Formula & Case & Method & Remark & Quadrupole coupling eQVzz/h of ⁹³Nb [MHz] \\
\hline
baddeleyite-type HfO2 & pair made of an Al dopant on a Hf site and a Nb dopant on a Hf site, charge +1, spin 1/2, about C1 symmetry, nucleus: Nb with 7 O at 1.94 to 2.27 Å, part of the defect, 4.04 Å from the atom with the most spin & DD-PBE0 on HSE06 geometries & not checked against measurements; a lower, rearranged state exists & -84.6 \\